Calculated properties

We ran HSE on Pt3AgCu8 (C2/m, No. 12) (remark: doubtful: it includes the strain energy of another functional's geometry) and found that its formation enthalpy is -0.1 eV per atom.
We ran r²SCAN on the (110) surface of ZrCd (P4/nmm) (6.5 Å film) and found that its density of states N(E) averaged over approximately EF ± 0.2 eV is 1.261 states/eV per atom.
When Al2Se2Te (I4_1md, No. 109) is calculated with HSE, the calculated maximum gap around the Fermi energy is 3.331 eV and the calculated energy separation between the highest filled and lowest empty states is 3.331 eV.
When TaPtSe2Te2 (P-3m1, No. 164) is calculated with r2SCAN+rVV10, the density of states N(E) averaged over approximately EF ± 0.4 eV is 0.352 states/eV per atom.
We ran HSE on Cd3ZnS3Te (P3m1) and found that its lattice parameter a is 4.190 angstrom, its unit cell dimension c is 13.84 angstrom, its theoretical density is 4.944 g/cm3, its average distance from each atom to its closest neighbor is 2.515 angstrom and its minimum interatomic distance is 2.342 angstrom.
We ran PET-OMat-S (machine-learned potential) on Ir2CoZn (I-4m2, No. 119) and found that its elastic constant C44 is 134.1 GPa, its polycrystalline Poisson's ratio ν (Hill average) is 0.312, its longitudinal sound velocity vl (polycrystalline) is 4.820 km s⁻¹, its transverse wave speed cT in a polycrystalline solid is 2.519 km s⁻¹ and its Debye temperature from elastic wave velocities is 354.3 K.
We ran WC on the (100) surface of La3CoBi (I4/mcm) (3.7 Å film) and found that its work function φ is 1.8 eV.
We ran HSE on Y6BiAs2S3 (P-1, No. 2) and found that its density of states N(E) averaged over approximately EF ± 0.4 eV is 0.290 states/eV per atom.
When the point defect O_C (4-fold site) in Zr2Al2Si2C5 (R-3m, No. 166) (on 1 of 15 sublattice sites) is calculated with HSE, the density of states N(E) averaged over approximately EF ± 0.4 eV is 0.122 states/eV per atom.
When CoNi4 (I4/m, No. 87) is calculated with PBEsol+DMFT, the maximum PM-phase persistent d-shell moment is 1.311 μB, the highest instantaneous on-site magnetic moment of the d electrons is 1.762 μB and the QP mass enhancement is 2.728.
When Ti8C2N3 (C2/m, No. 12) is calculated with vdW-DF3-opt1 (remark: doubtful: it includes the strain energy of another functional's geometry), the formation enthalpy is -1.4 eV per atom.
When the (010) surface of Si3Ge2Sn (Cm, No. 8) (6.0 Å slab, dangling bonds saturated with H) is calculated with vdW-DF2, the ionization potential (IP) is 5.1 eV.
We ran MACE-MPA-0 (machine-learned potential) on the neutral point defect Vac_V in LaV2Si2C (P4/mmm, No. 123) (relative to the pure elements, supercell of 24 atoms) and found that its formation energy E_f is 3.6 eV.
When the (11-20) surface of SrMgAg2In2 (P-3m1, No. 164) (9.4 Å thick) is calculated with N12 (remark: doubtful), the density of states N(E) averaged over approximately EF ± 0.2 eV is 0.582 states/eV per atom.
We ran LDA on the point defect Te_I in antimony selenoiodide (Pnma, No. 62) (8.33% Te-doped) (remark: doubtful) and found that its total magnetic moment per cell is 0.434 μB and its maximum spin magnetic moment on a single atom is 0.251 μB.
When Sn substituting for Si (site 5 of 8) in GeSi8C (Cm) (6.25% Sn) is calculated with r²SCAN, the lattice parameter a is 19.52 angstrom, the unit-cell parameter b is 3.737 angstrom, the unit cell dimension c is 5.296 angstrom, the mean dopant–neighbour distance over the 4 closest atoms is 2.524 angstrom and the relative change in volume per atom is 3.098 %.
We ran GGA-PBEsol on the neutral point defect Si_Pd in Ba2Pd6SiAs (R-3m, No. 166) (30-site supercell) and found that its mean outward NN displacement Δr around the defect is -0.162 angstrom and its displacement d_max of the most displaced host atom is 0.311 angstrom.
We ran LDA on the (001) surface of ScPdGa (Pnma, No. 62) (11.2 Å thick) and found that its density of states N(E) averaged over approximately EF ± 0.2 eV is 0.837 states/eV per atom.
We ran r²SCAN on the (100) surface of barium cobaltite (Cmcm, No. 63) (5.7 Å thick) and found that its maximum spin magnetic moment on a single atom is 2.006 μB.
When a (001) slab of ordered Ba0.75Sr0.25 (approximately 14 Å thick, {110} in cubic notation, with lanthanum replacing the outermost barium) is calculated with GGA-PBEsol, the work function φ is 2.8 eV.
We ran HSE on copper germanium telluride (P1, No. 1) and found that its density of states N(E) averaged over approximately EF ± 0.4 eV is 0.134 states/eV per atom.
We ran r²SCAN on the (100) surface of MgPb6S7 (C2/m, No. 12) (12.9 Å thick) and found that its calculated minimum vertical band gap is 1.806 eV.
We ran r²SCAN on the point defect Pd_Ta in WC-type tantalum nitride (on 1 of 18 sublattice sites) and found that its density of states N(E) averaged over approximately EF ± 0.4 eV is 0.124 states/eV per atom.
When Li2PbMnCl6 (R-3) is calculated with GGA-PBEsol, the elastic constant C33 is 51.75 GPa, the elastic constant C44 is 14.12 GPa, the maximum phonon frequency at Γ (simulation cell) is 286.1 cm⁻¹, the maximum spin magnetic moment on a single atom is 4.407 μB, the polycrystalline Poisson's ratio ν (Hill average) is 0.298 and the longitudinal sound velocity vl (polycrystalline) is 3.672 km s⁻¹.